First-principles data

We ran WC on a sheet of CrPCl (+1% uniaxial strain in its plane, at right angles to a shortest lattice vector) (remark: doubtful) and found that its ionization potential (IP) is 6.18 eV.